Computed values

DFT-PBE predicts that a sheet of Nb2SnMoS8 has a lattice parameter along the a axis of 6.978 Å, a b of 11.45 Å, a mean nearest-neighbour distance of 2.462 Å, a thickness d from the bottommost to the topmost atom of 3.187 Å, a shortest Mo–neighbor distance in the first coordination shell of 2.422 Å and a largest Mo–ligand distance in the first coordination shell of 2.470 Å. DFT-r2SCAN gives Ge2SnZrO6 in Fm-3m a crystal density of 5.607 g/cm^3, a mean nearest-neighbour distance of 2.185 Å, a lattice parameter along the a axis of 8.115 Å and a mean distance between the germanium site and the 12 closest atoms of 2.869 Å. GW (G0W0@LDA) gives ordered Ge0.25Si0.75 in P3m1, no. 156 (at p = 1 GPa) a calculated energy gap of 0.82 eV. DFT-PBEsol gives Ag2CuSn in Pmm2, no. 25 a ΔH_f of 0.01 eV atom⁻¹.